{"compound": "regular O atom near the interface of SiO2 on Si0.75Ge0.25(001) strained to Si", "system": "0.5 Å into the amorphous SiO2 from interface 1, total charge +1, reaction: H in a bond of the channel → H on the interface's O", "method": "r2SCAN + harmonic transition-state theory", "remark": "one path at one site in one model; the reactants have a lower arrangement; only H's modes are counted; no tunnelling; not checked against measurements", "KIE (kH/kD) of the forward reaction at 125 °C": 2.1, "KIE (kH/kD) of the forward reaction at 400 °C": 1.7}
{"compound": "near-interface Ga dangling bond with three N back-bonds at HfO₂/GaN(0001)", "system": "0.7 Å into the GaN from interface 1, the Ga face, (0001), of GaN against HfO2, total charge 0, reaction: Ga-H + H′2 → Ga-H′ + HH′", "method": "r2SCAN + harmonic transition-state theory", "remark": "one path at one site in one model; only H's modes are counted; no tunnelling; not checked against measurements", "KIE (kH/kD) of the forward reaction at 125 °C": 2.2, "KIE (kH/kD) of the forward reaction at 400 °C": 2.0, "H/D KIE for the reverse step at 125 °C": 2.2, "H/D KIE for the reverse step at 400 °C": 2.0}
{"compound": "an O vacancy near the interface of orthorhombic HfO2(100) on amorphous SiO2", "system": "5.0 Å into the amorphous SiO2 from interface 1, total charge 0, reaction: Si-Si + H2 → Si-H + H-Si", "method": "r2SCAN + harmonic transition-state theory", "remark": "one path at one site in one model; may include a change elsewhere in the stack; only H's modes are counted; no tunnelling; not checked against measurements", "KIE (kH/kD) of the forward reaction at 125 °C": 1.6, "KIE (kH/kD) of the forward reaction at 400 °C": 1.8, "H/D KIE for the reverse step at 125 °C": 2.6, "H/D KIE for the reverse step at 400 °C": 1.9}
{"compound": "missing O atom near the interface of noncrystalline SiO₂ with the β-Ga₂O₃(-201) surface", "system": "0.4 Å into the amorphous SiO2 from interface 1, total charge +2, reaction: H in the O vacancy + H on a nearby anion → the vacancy + H2", "method": "r2SCAN + harmonic transition-state theory", "remark": "one path at one site in one model; an end point may not be fully relaxed; more than one step, with one saddle converged; the reactants have a lower arrangement; only H's modes are counted; no tunnelling; not checked against measurements", "KIE (kH/kD) of the forward reaction at 125 °C": 3.3, "KIE (kH/kD) of the forward reaction at 400 °C": 2.2}
{"compound": "a Si dangling bond (backed by three O) near the interface of SiO2 on Si(001)", "system": "3.1 Å into the amorphous SiO2 from interface 1, total charge 0, reaction: Si-H → bare Si + H on a nearby anion", "method": "r2SCAN + harmonic transition-state theory", "remark": "one path at one site in one model; only H's modes are counted; no tunnelling; the same calculation in HSE06 missed its lab check", "KIE (kH/kD) of the forward reaction at 125 °C": 2.2, "KIE (kH/kD) of the forward reaction at 400 °C": 1.7, "H/D KIE for the reverse step at 125 °C": 4.1, "H/D KIE for the reverse step at 400 °C": 2.4}
{"compound": "Si3≡Si• dangling bond near the HfO₂/Si(001) interface", "system": "0.6 Å into the Si from interface 1, the upper (001) face of Si against HfO2, total charge 0, reaction: Si-F + H2O → Si-OH + HF", "method": "r2SCAN + harmonic transition-state theory", "remark": "one path at one site in one model; the bonds that change differ from those named; an end point may not be fully relaxed; only H's modes are counted, with one too many at the saddle; no tunnelling; not checked against measurements", "KIE (kH/kD) of the forward reaction at 125 °C": 1.0, "KIE (kH/kD) of the forward reaction at 400 °C": 1.0}
{"compound": "regular Al–O bond near the Al₂O₃/In₀.₅Ga₀.₅As(110) interface", "system": "1.8 Å into the amorphous Al2O3 from interface 1, the upper (110) face of In0.5Ga0.5As against Al2O3, total charge 0, reaction: Al-O + H2 → Al-H + H-O", "method": "r2SCAN + harmonic transition-state theory", "remark": "one path at one site in one model; may include a change elsewhere in the stack; only H's modes are counted, with one too many at the saddle; no tunnelling; not checked against measurements", "KIE (kH/kD) of the forward reaction at 125 °C": 1.2, "KIE (kH/kD) of the forward reaction at 400 °C": 1.3}
{"compound": "V_O near the a-La₂O₃/a-SiO₂ interface", "system": "5.9 Å into the amorphous SiO2 from interface 1, total charge 0, reaction: Si-Si + HF → Si-F + H-Si", "method": "r2SCAN + harmonic transition-state theory", "remark": "one path at one site in one model; an end point may not be fully relaxed; only H's modes are counted; no tunnelling; not checked against measurements", "KIE (kH/kD) of the forward reaction at 125 °C": 3.9, "KIE (kH/kD) of the forward reaction at 400 °C": 2.4, "H/D KIE for the reverse step at 125 °C": 2.6, "H/D KIE for the reverse step at 400 °C": 1.9}
{"compound": "vacant O site near the interface between SiO₂ and relaxed Si₀.₂₅Ge₀.₇₅(001)", "system": "1.4 Å into the amorphous SiO2 from interface 1, total charge 0, reaction: Si-Si + H2 → Si-H + H-Si", "method": "r2SCAN + harmonic transition-state theory", "remark": "one path at one site in one model; the reactants have a lower arrangement; only H's modes are counted; no tunnelling; not checked against measurements", "KIE (kH/kD) of the forward reaction at 125 °C": 2.1, "KIE (kH/kD) of the forward reaction at 400 °C": 2.1}
{"compound": "a Si dangling bond (backed by two C and one O) near the interface of SiO2 on 3C-SiC(001)", "system": "0.8 Å into the 3C-SiC from interface 1, total charge +1, reaction: Si-H + H on an anion → bare Si + H2", "method": "r2SCAN + harmonic transition-state theory", "remark": "one path at one site in one model; a higher saddle may be missing; only H's modes are counted; no tunnelling; the same calculation in HSE06 missed its lab check", "KIE (kH/kD) of the forward reaction at 125 °C": 2.8, "KIE (kH/kD) of the forward reaction at 400 °C": 1.8, "H/D KIE for the reverse step at 125 °C": 1.0, "H/D KIE for the reverse step at 400 °C": 1.2}
{"compound": "V_N near the Al₂SiO₅/GaN(0001) interface", "system": "6.2 Å into the GaN from interface 2, the N face, (000-1), of GaN against Al2SiO5, total charge +2, reaction: H in the N vacancy → the vacancy + H on a nearby anion", "method": "r2SCAN + harmonic transition-state theory", "remark": "one path at one site in one model; only H's modes are counted; no tunnelling; not checked against measurements", "KIE (kH/kD) of the forward reaction at 125 °C": 1.1, "KIE (kH/kD) of the forward reaction at 400 °C": 1.3}
{"compound": "an O vacancy near the interface of SiO2 on Si0.5Ge0.5(001) strained to Si", "system": "5.7 Å into the amorphous SiO2 from interface 1, total charge +1, reaction: Si-H-Si → Si-Si + H on a nearby anion", "method": "r2SCAN + harmonic transition-state theory", "remark": "one path at one site in one model; only H's modes are counted; no tunnelling; not checked against measurements", "KIE (kH/kD) of the forward reaction at 125 °C": 1.7, "KIE (kH/kD) of the forward reaction at 400 °C": 1.5}